Calculated properties

We ran ωB97M-V//ωB97X-D3(BJ) on the gas-phase reaction e + VO2Cl → VO2 + Cl⁺ + 2e (remark: not checked against measurements) and found that its minimum energy thermochemically required for the reaction at 0 K is 17.10 eV.
When the aqueous SiF3-OSi(NH2)3 + HF reaction (Si–O cleavage, silicon oxynitride cluster model) (3 further explicit waters, etchant at 1 mol/L, associative path) is calculated with ωB97M-V/SMD//B3LYP-D4 (remark: this method missed its lab check), the relative electronic energy of the pre-reactive complex (separated reactants set to zero) is -50.7 kJ/mol, the Eel(INT1, adduct) − Eel(separated reactants) is -85.1 kJ/mol, the ΔE(TS2, 2 H transfers) relative to separated reactants is -70.2 kJ/mol, the electronic energy of the addition intermediate Int2 relative to the separated-reactant asymptote is -95.4 kJ/mol, the electronic energy of the third transition state relative to the separated reactants (Si-F forms and H transfer) is -66.0 kJ/mol and the ΔE_elec of the adduct intermediate Int3 vs. separated reactants is -108.1 kJ/mol.
When Ge2Ni3Sr [P6_3/mmc, #194] (averaged over orientations, single crystal with fully diffuse surfaces) is calculated with r²SCAN + a Boltzmann size-effect model (remark: not checked against measurements; its bulk resistivity comes from a calculation that missed its lab check), the ρ(295 K) of a square wire, w = h = 5 nm is 208 uOhm cm, the ρ(295 K) of a square wire, w = h = 10 nm is 138 uOhm cm, the ρ(295 K) of a square wire, w = h = 20 nm is 102 uOhm cm and the ρ(295 K) of a square wire, w = h = 50 nm is 80.8 uOhm cm.
When B-doped layered hexagonal GaN (8.33% of cation sites, layers held flat) (clamped to the wurtzite phase's (0001) plane at -3% biaxial strain, one quasi-random Ga44B4N48 cell) is calculated with r²SCAN+rVV10, the average AIM (Bader) charge of Ga is 1.66 e, the average AIM (Bader) charge of B is 2.29 e and the average AIM (Bader) charge of N is -1.71 e.
We ran HSE06 on an In-for-Al substitution (In_{Al}) in Al3N4Y [Cm, #8] (an ordered alloy, on the 2a site with 4 N neighbours at a mean 1.96 Å, with the pure elements as reservoirs) (remark: a lower state may be missing; not checked against measurements) and found that its formation energy with the Fermi level at midgap is 2.52 eV, its favored charge state for the Fermi level at the gap center is 0.00 e, its defect formation energy ΔHD,q (q = 0, EF = EV) is 2.52 eV and its defect formation energy ΔHD,q (q = -2, EF = EV) is 9.71 eV.
When the initial uptake of tricarbonyl(cycloheptatriene)molybdenum after the inhibitor butylphosphonic acid (100 Pa; a layer with a one-molecule gap in each cell wherever it stays) on clean Mo(110) compared with amorphous SiO2 with an OH density of 4.1 nm⁻² (precursor at 10 Pa) is calculated with transition-state theory on rev-vdW-DF2//r²SCAN+rVV10 (no better than guessing on published processes) (remark: this method missed its lab check on sticking probabilities; first steps on ideal surfaces, not a film's selectivity; one patch of a glass that a learned potential made; the slab has a lower form; this approach missed its lab check on selectivity; uptake on Mo(110) may be too low; uptake on SiO2 may be too high), the log10[uptake rate on Mo(110) / uptake rate on SiO2] at 150 °C is -48.2 and the log10[uptake rate on Mo(110) / uptake rate on SiO2] at 250 °C is -39.7.
We ran r²SCAN+rVV10 on r²SCAN geometries on Ru interstitial in hydrogenated amorphous silicon nitride (a-SiN:H, 20 at.% H) (charge 0, mean over cells) (remark: not checked against measurements; the glass is a bond-switching model; a lower path may be missing; an electronic state is unsure) and found that its barrier to diffuse 10 Å from its lowest-energy site is 3.18 eV.
When a single gas-phase pair of neutral Sn and Tl atoms (lowest electronic state found, head-on collision, by centre-of-mass energy) is calculated with scalar-relativistic PBE0 (remark: not checked against measurements), the minimum approach distance at an energy of 300 eV is 1.033 Å, the minimum approach distance at an energy of 1000 eV is 0.772 Å and the minimum approach distance at an energy of 3000 eV is 0.568 Å.
We ran r2SCAN on Pca2₁ HfO2 with 6.25% Er on cation sites, compensated by vacancies on 1.56% of O sites ((001) film at 0% biaxial strain, one quasi-random Hf30Er2O63 cell, single domain, axis 1 the long one and 3 along the polarization as counted from fluorite) (remark: not checked against measurements) and found that its stiffness matrix element C11 is 368 GPa, its stiffness matrix element C22 is 397 GPa, its stiffness matrix element C33 is 396 GPa, its stiffness matrix element C23 is 130 GPa, its stiffness matrix element C13 is 111 GPa and its stiffness matrix element C12 is 144 GPa.
We ran PBE0-D3(BJ) on gaseous Hf(SiMe3)Cl3 and found that its permanent electric dipole moment is 0.83 D, its HOMO energy level is -6.86 eV, its computed HOMO/LUMO gap, ΔEH-L is 4.82 eV, its ZPVE is 300.5 kJ/mol, its standard molar entropy at 298 K is 510 J/(mol K) and its harmonic frequency of the mode with the highest IR intensity is 860 cm^-1.
We ran r2SCAN on a B-for-Ga substitution (B_{Ga}) in zinc-blende gallium arsenide (charge 0, Td symmetry, atom: the defect's B, with 4 As as neighbours) and found that its Einstein frequency along the stiffest axis (all other atoms fixed) is 477 cm^-1, its ν̃_E (intermediate-stiffness axis, all other atoms fixed) is 477 cm^-1 and its single-atom vibrational frequency in the softest direction with all other atoms frozen is 476 cm^-1.
We ran harmonic transition-state theory on optB88-vdW//rev-vdW-DF2 on CHNH(ads) → CNH(ads) + H(ads) on Si-terminated C54-phase TiSi2(111) (remark: the same calculation in rev-vdW-DF2 missed its lab check on barriers) and found that its lg(k_fwd/s⁻¹) at 200 °C is -0.6, its lg(k_fwd/s⁻¹) at 300 °C is 1.8 and its lg(k_fwd/s⁻¹) at 400 °C is 3.6.